Computed values

B19 VPt [Pmma] by SCAN => density of states within about 0.2 eV of the Fermi level 0.923 states/eV per atom, mean Fermi velocity 3.298 10⁵ m/s
LaY2LuO6 [P3m1] by hybrid DFT (HSE06) => volume 14.0 Å³ per atom